## Sc₅Hf₅Si₆ [Amm2, no. 38]
DFT-r2SCAN results
mass density: 7.02 g/cm³
atomization energy per atom: 5.76 eV/atom
DOS at the Fermi level: 0.72 per eV per atom

## Ba₈Mn₈O₂₁ [C2, no. 5]
DFT-r2SCAN results
largest altermagnetic band splitting: 0.33 eV
average altermagnetic (AM) splitting of opposite-spin bands: 0.035 eV
energy by which the lowest altermagnetic ordering is favored over its best non-AM competitor: 4.0 meV per magnetic atom

## LuMoGe [Cmcm]
DFT-r2SCAN results
formation energy: -0.38 eV/atom

## LiCu3Mn5O12 [I212121]
r2SCAN+U results
shear modulus: 58 GPa
Young's modulus: 156 GPa

## BaSr₅As₃ [Cmmm, no. 65]
DFT-r2SCAN results
maximum on-site magnetic moment: 0.09 μ_B
magnetization: 0.00 T
abs(P(EF)): 0.00 %

## iron tetrafluoride [Fdd2, no. 43]
r2SCAN+U results
magnetic energy difference ΔE = E_other − EFM (lowest-energy other order): -10 meV per magnetic atom

## AgSiTe₂ [P-1, no. 2]
PET-MAD, harmonic, on a structure that the potential relaxed and DFT didn't results
minimum optical mode frequency at Γ from a machine-learning force field (MLFF, imaginary modes negative): 32 cm^-1
highest zone-centre mode wavenumber from an ML force field neglecting LO/TO splitting: 469 cm^-1
lowest phonon frequency at cell-doubling wavevectors from a machine-learning potential (negative if imaginary): 7 cm^-1
frequency of the most unstable phonon mode with a machine-learned interatomic potential (negative, or 0 if all modes are stable): 0 cm^-1
highest phonon wavenumber calculated with a machine-learning force field: 469 cm^-1
average phonon frequency from a machine-learning interatomic potential: 147 cm^-1

## Fe₄Ge₃O₁₂ [P1, no. 1]
r2SCAN+U results
magnetization M: 0.00 μB/atom